Relaxed structures from a DFT study of Cl on Se's site next to N on Se's site in ZnSe (F-43m)

They can include metastable forms, forms that only their symmetry keeps from distorting, and reference structures, such as a clean host or a free molecule. Many lattices were held, and may come from another functional. Learned potentials proposed many of the starting structures, and made any amorphous part.

A supercell with the defect (1 Cl, 1 N, 106 Se and 108 Zn atoms), relaxed in r2SCAN:
216
Lattice="0 16.9995 0 -16.9995 0 0 0 0 16.9995" pbc="T T T"
Zn -14.207 2.767 0.005
Zn -8.495 2.827 0.006
Zn -11.345 5.654 0.007
Zn -5.673 5.67 0.005
Zn -0.009 5.681 0.003
Zn -14.17 8.509 0.003
Zn -8.492 8.515 0.009
Zn -2.83 8.515 0.01
Zn -11.338 11.339 0.006
Zn -16.991 11.361 0.006
Zn -5.611 11.389 0.016
Zn -14.199 14.152 0.011
Zn -8.489 14.174 0.008
Zn -11.334 16.985 0.014
Zn -2.924 2.895 0.066
Zn -2.525 14.414 0.303
Zn -0.059 16.501 0.498
Se -15.669 1.34 1.39
Se -4.14 1.321 1.421
Se -9.916 1.413 1.417
Se -12.783 4.218 1.404
Se -7.051 4.219 1.421
Se -1.399 4.229 1.406
Se -15.584 7.083 1.416
Se -9.916 7.079 1.415
Se -4.246 7.081 1.414
Se -12.767 9.935 1.423
Se -7.059 9.941 1.407
Se -1.417 9.927 1.419
Se -15.655 12.815 1.445
Se -9.915 12.754 1.416
Se -4.172 12.826 1.397
Se -12.764 15.582 1.417
Se -7.064 15.585 1.414
N -1.402 15.532 1.468
Zn -0.286 14.37 2.629
Zn -2.525 16.696 2.585
Zn -11.346 2.824 2.828
Zn -5.598 2.773 2.808
Zn -8.487 5.65 2.824
Zn -14.172 5.655 2.83
Zn -2.829 5.656 2.825
Zn -11.34 8.506 2.827
Zn -5.665 8.506 2.828
Zn -0.006 8.509 2.829
Zn -8.493 11.338 2.829
Zn -14.212 11.38 2.821
Zn -2.844 11.359 2.833
Zn -11.342 14.17 2.83
Zn -5.626 14.162 2.838
Zn -14.199 16.988 2.848
Zn -8.489 16.991 2.825
Zn -0.009 2.782 2.86
Se -1.437 1.334 4.186
Se -12.761 1.41 4.243
Se -7.062 1.408 4.232
Se -15.591 4.238 4.241
Se -9.917 4.242 4.24
Se -4.239 4.235 4.238
Se -12.753 7.079 4.243
Se -7.081 7.08 4.242
Se -1.416 7.079 4.243
Se -15.586 9.922 4.245
Se -9.916 9.919 4.245
Se -4.249 9.92 4.245
Se -12.757 12.754 4.245
Se -7.075 12.756 4.243
Se -1.413 12.793 4.206
Se -15.655 15.554 4.184
Se -9.915 15.584 4.245
Se -4.172 15.602 4.174
Zn -8.49 2.822 5.649
Zn -2.819 2.78 5.616
Zn -0.008 11.372 5.627
Zn -14.212 14.178 5.619
Zn -2.844 14.166 5.64
Zn -16.991 16.993 5.638
Zn -5.611 16.983 5.61
Zn -14.17 2.829 5.66
Zn -11.332 5.663 5.657
Zn -5.661 5.658 5.652
Zn -0.003 5.66 5.662
Zn -14.171 8.503 5.659
Zn -8.499 8.499 5.66
Zn -2.83 8.505 5.659
Zn -11.337 11.339 5.66
Zn -5.665 11.338 5.661
Zn -8.493 14.17 5.661
Zn -11.338 16.993 5.66
Se -15.586 1.411 7.076
Se -9.915 1.413 7.075
Se -4.245 1.41 7.072
Se -12.751 4.247 7.08
Se -7.083 4.247 7.074
Se -1.424 4.226 7.057
Se -15.586 7.082 7.079
Se -9.918 7.083 7.079
Se -4.249 7.082 7.075
Se -12.752 9.918 7.081
Se -7.084 9.918 7.081
Se -1.413 9.933 7.066
Se -15.586 12.755 7.077
Se -9.916 12.754 7.081
Se -4.249 12.754 7.08
Se -12.768 15.576 7.064
Se -7.059 15.592 7.058
Se -1.417 15.581 7.073
Zn -11.334 2.826 8.497
Zn -5.664 2.825 8.485
Zn 0 2.831 8.483
Zn -14.169 5.666 8.496
Zn -8.5 5.666 8.492
Zn -2.829 5.658 8.48
Zn -11.332 8.503 8.496
Zn -5.665 8.504 8.495
Zn -0.004 8.514 8.485
Zn -14.171 11.34 8.496
Zn -8.499 11.339 8.5
Zn -2.83 11.341 8.495
Zn -11.34 14.173 8.494
Zn -5.665 14.171 8.494
Zn -0.006 14.171 8.49
Zn -14.17 16.996 8.49
Zn -8.492 16.99 8.485
Zn -2.83 16.989 8.484
Se -12.756 1.413 9.92
Se -7.082 1.415 9.913
Se -1.417 1.416 9.907
Se -15.587 4.246 9.916
Se -9.918 4.249 9.915
Se -4.253 4.252 9.906
Se -12.752 7.084 9.916
Se -7.084 7.085 9.914
Se -1.422 7.09 9.909
Se -15.586 9.92 9.918
Se -9.918 9.92 9.917
Se -4.249 9.925 9.917
Se -12.753 12.756 9.92
Se -7.081 12.757 9.919
Se -1.416 12.756 9.92
Se -15.584 15.583 9.916
Se -9.916 15.585 9.921
Se -4.246 15.585 9.919
Zn -14.172 2.829 11.34
Zn -8.504 2.828 11.328
Zn -2.837 2.831 11.304
Zn -11.338 5.666 11.334
Zn -5.666 5.67 11.329
Zn 0.001 5.68 11.319
Zn -14.169 8.503 11.333
Zn -8.5 8.508 11.333
Zn -2.829 8.519 11.341
Zn -11.332 11.342 11.337
Zn -5.661 11.347 11.342
Zn -0.003 11.337 11.34
Zn -14.172 14.169 11.345
Zn -8.487 14.176 11.35
Zn -2.829 14.174 11.344
Zn -11.345 16.992 11.346
Zn -5.673 16.994 11.329
Zn -0.009 16.996 11.318
Se -4.253 1.432 12.746
Se -7.087 4.253 12.746
Se -1.439 4.26 12.739
Se -4.253 7.093 12.748
Se -15.603 1.401 12.768
Se -9.916 1.412 12.753
Se -12.754 4.246 12.754
Se -15.587 7.083 12.753
Se -9.919 7.085 12.75
Se -12.751 9.92 12.752
Se -7.083 9.925 12.752
Se -1.424 9.942 12.773
Se -15.591 12.758 12.761
Se -9.917 12.76 12.757
Se -4.239 12.761 12.764
Se -12.783 15.595 12.781
Se -7.051 15.578 12.781
Se -1.4 15.593 12.77
Zn -16.964 2.907 14.092
Zn -2.925 16.933 14.104
Zn -11.335 2.829 14.17
Zn -5.692 2.833 14.166
Zn -14.172 5.659 14.17
Zn -8.504 5.671 14.171
Zn -2.837 5.695 14.168
Zn -11.334 8.503 14.173
Zn -5.664 8.514 14.175
Zn 0 8.516 14.169
Zn -14.17 11.339 14.17
Zn -8.49 11.351 14.177
Zn -2.819 11.383 14.22
Zn -0.009 14.139 14.218
Zn -11.346 14.171 14.175
Zn -5.598 14.191 14.226
Zn -14.207 16.994 14.233
Zn -8.495 16.993 14.172
Cl -1.49 1.492 15.507
Se -12.75 1.409 15.59
Se -7.077 1.41 15.589
Se -15.603 4.232 15.597
Se -9.916 4.246 15.587
Se -4.253 4.253 15.567
Se -12.756 7.079 15.586
Se -7.082 7.086 15.585
Se -1.417 7.092 15.583
Se -15.586 9.923 15.588
Se -9.915 9.924 15.586
Se -4.245 9.927 15.59
Se -12.761 12.757 15.59
Se -7.062 12.767 15.591
Se -9.916 15.582 15.586
Se -1.437 12.813 15.666
Se -15.669 15.609 15.659
Se -4.14 15.578 15.678
Zn -5.635 0.005 16.994
